Simulation summary

According to LAK on r²SCAN geometries, an O atom (bonded to 2 Ga and 1 Zn at 1.83 to 1.99 Å) in amorphous In-Ga-Zn-O (In:Ga:Zn = 2:3:1) (pristine, quenched model 5) (remark: such values missed their lab check; a learned potential made the glass) has an oxygen-17 quadrupolar coupling C_Q of -3.12 MHz.

According to DFT (r2SCAN), a hydrogen interstitial defect complexed with a substitutional boron impurity at the aluminum site in AlN (aluminum nitride) (net magnetization 1 μB (q = 0), 0 μB (q = -1), metastable geometry for q = 0) (remark: one charge is never the lowest (negative U); such energies were too low in their lab check) has an E_em^vert (e⁻ capture, initial q = 0) of 2.75 eV, a vertical absorption energy for exciting an electron from the defect at charge -1 to the conduction band of 4.28 eV, a photon energy of vertical emission on hole capture at charge -1, if radiative of 0.63 eV and a vertical photoionization energy for hole emission from charge state 0 of 2.16 eV.

According to PBE0-D3(BJ) on r²SCAN+rVV10 geometries, the reaction Se-Se + H2O → Se-OH + H-Se of one molecule with one Se-Se bond in amorphous As2Se3 (at one 2.46 Å bond picked for a low transition state, with the attacked Se bonded to 1 As and 1 Se, and the leaving Se to 1 As and 1 Se at an angle of 80° to the bond) (remark: barely checked against measurements; a learned potential made the glass; probably about 0.2 eV too low, to judge by coupled cluster on molecules) has a reaction barrier measured from the free molecule and the empty glass of 1.22 eV and an E_act with respect to the molecule's most favorable state next to the bond of 1.40 eV.

According to RPBE on r²SCAN geometries, gallium hopping between interstitial positions in V2AlC (vanadium aluminum carbide) (P63/mmc, #194) (remark: not checked against measurements) has a migration barrier within the (001) plane of 0.17 eV, an E_m (3D), upper bound of 6.05 eV and a transition-state solution energy of Ga, highest saddle, vs. elemental bulk Ga of 3.24 eV.

According to hybrid DFT (HSE06), HfO2:Eu (Pca2₁, 18.8% cation-site substitution, 4.69% of O sites vacant for charge balance) (stress-free, one Hf26Eu6O61 SQS, monodomain, 1 = long axis, 3 = polarization direction with fluorite as the nonpolar reference) (remark: not checked against measurements; the polar phase is strongly distorted; a more distorted form of the stress-free polar phase is lower) has a 31 component of the piezoelectric stress tensor e of 0.53 C m⁻², a 32 component of the piezoelectric stress tensor e of -0.25 C m⁻², a 15 component of the piezoelectric stress tensor e of 0.36 C m⁻² and a 24 component of the piezoelectric stress tensor e of 0.64 C m⁻².

At the LAK on r²SCAN geometries level, an O atom (bonded to 3 Ga; 3.12 Å from the defect) at an O vacancy with one H 2.8 Å away (charge -1; as H on metal; the missing O was bonded to 3 Ga; the metals nearest to the vacant site are Ga at 1.5 Å, Ga at 1.6 Å, Ga at 2.3 Å, Ga at 2.9 Å and Ga at 3.1 Å) in a-Ga-Zn-O (cation ratio Ga:Zn = 5:1) (remark: such values missed their lab check; a learned potential made the glass; metals trap two of the electrons) shows an oxygen-17 quadrupolar coupling C_Q of 4.20 MHz.

According to DFT (r2SCAN), N on O's site next to Sr on Hf's site in HfZrO4 (Pc) (polar orthorhombic phase, Hf and Zr in alternate (001) planes, charge -1, at a 4-fold site of O, C1 symmetry, atom: the defect's N, with 1 O, 2 Zr, 1 Hf and 1 Sr as neighbours) has a largest eigenvalue of the on-site force-constant matrix (all other atoms held fixed) of 25.7 eV/Å², an on-site force constant along the intermediate principal axis (all other atoms fixed) of 19.6 eV/Å² and an on-site IFC (softest axis, other atoms fixed) of 9.88 eV/Å².

At the DFT (r2SCAN) level, a substitutional titanium impurity at the tantalum site in Ta2C (tantalum hemicarbide) (P-3m1, #164) (Δμ_i ≤ 0 and vacancy E_f ≥ 0 as the only bounds on the rich limits, no limits from other compounds) (remark: not checked against measurements) shows a dissolution energy of Ti from bulk Ti (Ta-rich) of -0.25 eV and a dissolution energy of Ti from bulk Ti (C-rich) of -1.35 eV.

At the hybrid DFT (HSE06) level, Ga on Al's site next to a vacancy of O in θ-Al2O3 (C2/m) (in its lowest form at each charge) (remark: the supercell may bias an open shell's anisotropy; its two charges lie on unlike sites or axes; not checked against measurements) shows a CTL (-1/-2) referenced to the valence band edge, cell volume changed hydrostatically by -1.5% of 6.541 eV, a CTL (-1/-2) referenced to the valence band edge, cell volume changed hydrostatically by +1.5% of 6.284 eV, a CTL (-1/-2) referenced to the valence band edge, -2% in-plane biaxial strain on (001) of 6.636 eV, a (-1/-2) charge transition level above the VBM at -1% strain under uniaxial stress along [100] of 6.419 eV and a (-1/-2) charge transition level above the VBM at +1% strain under uniaxial stress along [100] of 6.402 eV.

At the r²SCAN ΔSCF on r²SCAN+rVV10 geometries level, an N atom (in C4H13N2Si; bonded to 2 C and Si) of the adsorbed product of the step O-H* + SiH(NMe2)3 → O-SiH(NMe2)2* + HNMe2 on hydroxylated wurtzite-phase ZnO(10-10) carrying 3.0 terminal and 3.0 bridging OH with 3.0 co-adsorbed H2O per nm² (at a coverage of 0.75/nm²) (remark: its lab check passed, but had no case like this; the product may have lower forms) shows a N 1s binding energy (referenced to the vacuum level of the adsorbate-free surface, calibrated to one measured line) of 403.25 eV.

At the r²SCAN+rVV10 level, one N2 molecule in TiSi2O6 (amorphous) (at one cell's bottleneck, in a ring of 3 Ti, 4 Si and 7 O atoms, centred 2.21 Å from the nearest atom of the undisturbed glass, closest contact N to O 2.49 Å) (remark: a learned potential made the glass) shows a hop distance over the barrier of 6.2 Å, a Δr_max of the glass atoms (initial to final state of the jump) of 0.7 Å, a hopping barrier for that one jump from its shallower minimum, using coarser settings of 0.82 eV and a diffusion barrier of that individual hop from its more stable site, with coarser settings of 0.95 eV.

According to a mean-field microkinetic model on RPBE//rev-vdW-DF2 (worse than guessing on published processes), thermal-mode ALD Mo on Mo(111) (precursor: Mo(CO)6, co-reactant: CH3OH) (doses: 10 Pa for 2 s then 100 Pa for 10 s, with 5 s purges) (remark: this model missed its lab check; the model has no sink for the precursor's carbon, so any that stays limits growth; saturation is unsure, as dense layers rebuild the surface; no growth of Mo, with solid C favoured; that may be false, as this functional puts deposition too far uphill) has a net Mo atom uptake per ALD cycle at 100 °C of 0.00 atoms/nm² and a net Mo atom uptake per ALD cycle at 200 °C of 0.00 atoms/nm².

According to DFT-PBEsol, the Ga atom at the [1-210]-axis symmetric tilt grain boundary on the (10-11) plane of hcp Ru (one segregated atom for every 0.66 nm² of boundary) (remark: only its sign in r2SCAN was checked against measurements) has a Rice-Wang strengthening energy per solute atom (positive = strengthening, negative = embrittling), solute in its most stable site on either fracture surface of -1.11 eV.

At the ωB97M-V/SMD//B3LYP-D4 level, hydrolytic cleavage of the silicon–nitrogen bond of the SiCN model compound SiF3-N(CH3)2 by H2O in an aqueous medium (extra explicit H2O: 3, medium: pure water, mechanism: associative) (remark: this method missed its lab check) shows a ΔG of the reactant complex vs. separated reactants (25 °C) of 22.0 kJ/mol, a Gibbs free energy of the first transition state (Si-O bond formation) relative to the separated reactants at 25 °C of 38.7 kJ/mol, a Gibbs energy change from the separated reactants to the first intermediate (adduct) at 25 °C of 24.0 kJ/mol, a ΔG(separated reactants → adduct Int2) at 25 °C of 29.8 kJ/mol, a Gibbs free energy change for forming the third intermediate (adduct) from the isolated reactants at 25 °C of -57.4 kJ/mol and a relative Gibbs energy of transition state 4 with respect to the separated reactants, Si-N bond breaking and 2 H transfers, at 25 °C of -13.6 kJ/mol.

According to RPBE-D3//r²SCAN+rVV10, Cl2 adsorbed on fluorinated bixbyite In2O3(111) with 3.4 bridging F per nm² (undissociated, 0.56 molecules/nm²) (remark: not checked against measurements) has a ΔE_ads (negative means binding) of -0.45 eV.

At the HISS level, an O vacancy decorated with 2 H atoms in the interfacial region of orthorhombic Hf0.5Zr0.5O2(100) on amorphous SiO2 (0.6 Å from interface 1 on the amorphous SiO2 side) (remark: one site in one model; includes a wider rearrangement of the stack; the passivant doesn't stay bonded at the defect; not checked against measurements) shows a binding energy (positive if bound) relative to 2 free H atoms (Fermi level at the VBM of orthorhombic Hf0.5Zr0.5O2) of 11.75 eV and a binding energy (positive if bound) relative to 2 free H atoms (Fermi level at mid-gap of orthorhombic Hf0.5Zr0.5O2) of 5.31 eV.

According to r²SCAN+rVV10, a superlattice of alternating (001) layers of perovskite BaTiO3 and BaSnO3 (1 and 1 cation planes in turn, stress-free, space group Amm2, pseudocubic axes a ≤ b) (remark: not checked against measurements) has an average Ti polar off-centering along a of 0.140 Å, a polar displacement parallel to b averaged over titanium sites of 0.140 Å, a site-averaged Ti polar displacement δ_c of 0.000 Å and an ionic polarisation using formal charges of 14.5 μC/cm2.

At the PBE0-D3(BJ)//ωB97X-D3(BJ) level, the gas-phase dissociative electron attachment e⁻ + Mn(iPr-amd)2 → Mn(iPr-amd)⁻ + iPr-amd (iPr-amd: N,N'-diisopropylacetamidinato) (remark: not checked against measurements) shows a thermochemical threshold at 0 K of 3.77 eV.

At the DFT-PBEsol level, amorphous Ta36Al54C10 (a-Ta36Al54C10) (liquid-quenched) (remark: a learned potential made the glass) shows a typical nearest C–C distance of 3.14 Å, a representative nearest-Ta distance for C atoms of 2.11 Å, a representative nearest-Al distance for C atoms of 2.12 Å, a typical nearest Ta–Ta distance of 2.86 Å, a representative nearest-Al distance for Ta atoms of 2.70 Å and a typical nearest Al–Al distance of 2.61 Å.

At the DFT (r2SCAN) level, yttrium interstitial in amorphous W39Si23N38 (seeded in the largest open-volume sites and relaxed, site-averaged) (remark: not checked against measurements; a learned potential made the glass; an estimate, as the glass settled further at some sites; the glass settled further at some sites) shows a solution energy relative to bulk Y of -2.40 eV.

According to harmonic transition-state theory on rev-vdW-DF2, the surface step RuCl2(CO)3* + H* → RuCl(CO)3* + HCl* on the Al/Ru-terminated (110) face of RuAl (remark: this method missed its lab check on barriers; the barrier may be too low, as DFT didn't follow the whole path; the saddle is mainly another motion than the bond's breaking) has a base-10 logarithm of the per-site forward rate constant in s⁻¹ at 200 °C and unit coverages of -2.1, a base-10 logarithm of the per-site forward rate constant in s⁻¹ at 300 °C and unit coverages of 0.8, a base-10 logarithm of the per-site forward rate constant in s⁻¹ at 400 °C and unit coverages of 2.8 and a log10 of the reverse rate constant in s⁻¹ at 300 °C, per site at unit coverages of 8.2.

According to DFT (r2SCAN), an O atom (bonded to 1 Ga and 3 Zn; 2.54 Å from the defect) at an O vacancy with one H 3.8 Å away (charge -1; as H on metal; the missing O was bonded to 2 Ga and 1 Zn; the metals nearest to the vacant site are Zn at 1.7 Å, Ga at 1.8 Å, Zn at 2.1 Å, Zn at 2.4 Å and Zn at 2.8 Å) in a-Ga-Zn-O (cation ratio Ga:Zn = 1:2) (remark: not checked against measurements; a learned potential made the glass; metals trap two of the electrons, and in HSE06 such forms are almost never as stable as charge +1; without the cell's charged background, about 0.2 eV higher per unit of positive charge; with the core hole its sign may differ) has an initial-state oxygen 1s core-electron binding energy minus its mean value in the film without defects of 0.61 eV and an initial-state O 1s core-level binding energy shift relative to the same atom in the defect-free structure of -0.07 eV.

At the DFT (r2SCAN) level, near-interfacial V_O defect with one S atom added, a-La2O3 on a-SiO2 (0.5 Å from interface 1 on the amorphous La2O3 side) (remark: one site in one model; a metastable level in HSE06; the glass itself may hold the carrier; the same calculation in HSE06 missed its lab check) shows a (+1/0) charge transition level above the VBM of amorphous La2O3 of 0.34 eV.

At the DFT (r2SCAN) level, substitutional Sn on the Si site near the Si3N4 surface covered with SiO2 (distance to interface 2 = 1.2 Å, in a-SiO2, nearest neighbors 1 × N, 3 × O) (remark: one site in one model; shallow levels aren't counted) shows a preferred charge state for a Fermi level at the valence band top of amorphous Si3N4 of 0.00 e and a q(E_F = E_CBM), a-Si3N4 of -2 e.

According to PBEsol on r²SCAN geometries, vacancy-assisted iridium migration in RuSi (ruthenium monosilicide) (Pm-3m, #221) (Ru-site substitutional–vacancy pair, vacancy also on the Ru site) (remark: not checked against measurements) has a binding energy of the solute–vacancy pair (positive values mean binding) of 0.22 eV.

At the HSE06 ΔSCF on r²SCAN+rVV10 geometries level, a surface Hf atom (bonded to 6 O, and to N of the adsorbate; 1.8 Å below the adsorbate-free surface's top heavy atom; one of 2 alike) beside the adsorbed product of the step O-H* + Sb(NMe2)3 → O-Sb(NMe2)2* + HNMe2 on hydroxylated m-HfO2(-111) with terminal and bridging OH coverages of 2.3 and 2.3 nm⁻² (at a coverage of 0.76/nm²) (remark: its lab check passed, but had no case like this; the product may have lower forms; less sure, as electrons probably drifted into a level that the hole pulls down; less sure for a transition metal in a compound) shows a Hf 4f7/2 BE shift from the substrate signal of 0.02 eV.

According to LAK on r²SCAN geometries, an O atom (bonded to 3 Ga at 1.87 to 2.01 Å) in amorphous Ga-Zn oxide (Ga:Zn = 2:1) (defect-free, quenched sample 6) (remark: such values missed their lab check; a learned potential made the glass) has an oxygen-17 quadrupolar coupling C_Q of 4.87 MHz.

According to PW6B95-D3(BJ)//ωB97X-D3(BJ), the gas-phase ligand exchange MoO2Br2 + SiCl(CH3)3 → MoO2BrCl + SiBr(CH3)3 (remark: not checked against measurements) has a reaction enthalpy ΔH_r (298 K) of 9.4 kJ/mol.

At the RPBE//rev-vdW-DF2 level, the reaction Al(CH3)Cl2* → AlCl2* + CH3* on Rh(100) (remark: the saddle is mainly another motion than the bond's breaking) shows a reaction barrier measured from the adsorbed reactant of 0.12 eV and an apparent activation barrier, referenced to the gas-phase reactant of -0.97 eV.

According to r²SCAN+rVV10//rev-vdW-DF2, gaseous Mn2(C7H12N3)2(C5H5)2 in the saturated vapor over solid Mn2(C7H12N3)2(C5H5)2 (C7H12N3 has SMILES C1CN=C2[N-]CCCN2C1) (molecular crystal, space group P-1, 1 formula unit per primitive cell) (remark: the same calculation in rev-vdW-DF2 missed its lab check on differences between like compounds; melting and decomposition are ignored; the crystal's bond lengths may be wrong, to judge by measurements; a very soft mode may overstate the entropy and pressure) has an amount fraction at the temperature at which the equilibrium vapour pressure is 1 Torr of 0.63.

At the binary-encounter-Bethe (BEB) theory on G0W0 levels//ωB97X-D3(BJ) level, gaseous Ti(OH) (name: hydroxotitanium) (remark: not checked against measurements; a ground state's spin is unsure) shows an electron-impact total ionization cross section (TICS) at 8 eV of 0.478 Å², an electron-impact total ionization cross section (TICS) at 10 eV of 1.23 Å², an electron-impact total ionization cross section (TICS) at 12 eV of 1.95 Å², an electron-impact total ionization cross section (TICS) at 15 eV of 3.05 Å², an electron-impact total ionization cross section (TICS) at 20 eV of 4.48 Å² and an electron-impact total ionization cross section (TICS) at 30 eV of 6.06 Å².

According to RPBE//rev-vdW-DF2, the reaction H2O* → OH* + H* on Ir(111) precovered with 2.9 CH2CHCH2 per nm² (1.03 nm² cell) (remark: not checked against measurements) has a ΔE of reaction with adsorbates at infinite separation of 0.40 eV.